heavily doped InGaZnO4 (R3m) in which 3.1×10²¹ tungsten atoms per cm³ replace 25% of the zinc atoms, crystal with Ga and Zn in separate layers, periodic array of neutral dopants, at the undoped r2SCAN lattice, lowest competing form, site symmetry m
functional: DFT (r2SCAN)
remark: not checked against measurements
energy relative to the preferred form with site symmetry m: 0.01 eV
average first-shell distance around tungsten: 2.079 Å
minimum nearest-neighbor bond length d_min of W: 1.969 Å
max. W NN distance: 2.238 Å
distance of W from the ideal lattice position: 0.27 Å
spin magnetic moment per dopant atom: 2.88 μ_B